First-principles data

CuMo2O7 (No. 13)
functional: r2SCAN+U+rVV10
maximum local moment m_max: 0.76 μ_B
μ_0M_s: 0.00 T
energy change from FM to the most stable non-FM ordering: -7 meV per magnetic atom